| Crystal | Symmetry | System | Theory | Remark | ΔE_sub [eV] |
|---|---|---|---|---|---|
| hafnium zirconium nitride (Hf6ZrN7) | C2/m | N-site O (site 3 of 4), 1 in 21 | GGA-PBEsol | - | -0.98 |
| Ca-Rh-Pt compound Ca2Rh3Pt | R-3m | Rh-site Ni, 1 in 12 | optB88-vdW | doubtful: it includes the strain energy of another functional's geometry | 0.18 |
| Cs2NbBr2I4 | I4/mmm | Fe substituting for Nb, 1 in 4 | PET-OMat-S (machine-learned potential) | - | 1.86 |
| PdAg3 | P63/mmc | Pt substituting for Ag, 1 in 18 | PET-OMat-S (machine-learned potential) | - | 0.16 |